Compound  Symmetry  Functional  Compression modulus [GPa]  measured
Zn3Au3Cu2  P-62m  r2SCAN  129  -
Ga2Mn3Lu3Si  P-62m  r2SCAN  82  -
Ni6InBi  P4/mmm  r2SCAN  168  -
Sr2TeSe  R-3m  r2SCAN+rVV10  41  -
BiSbTe3  P21/m  r2SCAN+rVV10  27  -
Ni3SiB  C2/m  r2SCAN  213  -
Sn2Ca5P6  Pbam  r2SCAN  53  -
SnBaGe  P3m1  r2SCAN  42  -
PtNi4V3  I4/mmm  r2SCAN  228  -
Al4Pt3RhY2  P-4m2  r2SCAN  140  -
Pd6CaSi4  P-6m2  r2SCAN  161  -
Y4Bi3  I-43d  r2SCAN+rVV10  64  -
Ga2CuSrSi  Imm2  r2SCAN  73  -
B-vanadium(V) oxide  C2/c  r2SCAN  134  V2O5 (Pmmn): bulk modulus 50 GPa
ZrHf3N4  Pm-3m  r2SCAN  278  -
Hf3AlO  Cmcm  r2SCAN  159  -